PBEsol run on Al6Sr4O12S (space group I-43m, #217), germanium dopant on an aluminum site, 1 out of 12 finished: substitution energy E_sub = 5.24 eV